{"formula": "4H-SiC", "sg": "P63mc", "case": "pair made of a silicon-on-carbon antisite and vanadium substituting for silicon, 4H polytype, charge -1, spin 1, on the quasi-cubic site of C and the quasi-cubic site of Si, about C3v symmetry, nucleus: Si with 4 C at 1.83 to 1.94 Å and 1 V at 2.64 Å, 2.64 Å from the atom with the most spin, mean of 3 alike", "xc": "HSE06", "remark": "the isotropic part lacks core polarization", "A_iso(²⁹Si) [MHz]": -8.70, "axial component b of the ²⁹Si hyperfine tensor (A∥ = a + 2b) [MHz]": -0.40}
{"formula": "diamond cubic Si", "case": "pair made of a bismuth substitutional and a vacancy, charge +1, spin 1, about Cs symmetry, nucleus: Si with 4 Si at 2.35 to 2.36 Å, 3.82 Å from the atom with the most spin, mean of 4 alike", "xc": "r2SCAN on HSE06 geometries", "remark": "the ground state is unsure; the isotropic part lacks core polarization", "A_iso(²⁹Si) [MHz]": -11.6, "axial component b of the ²⁹Si hyperfine tensor (A∥ = a + 2b) [MHz]": -2.01}